BiZnK2Cs2Sb in R3m; PBEsol+D3(BJ) (remark: doubtful: it includes the strain energy of another functional's geometry); energy of mixing ΔE_mix (reference states: Cs2K2ZnSb2 and Cs2K2ZnBi2, both in space group R-3m) 0.695 meV/atom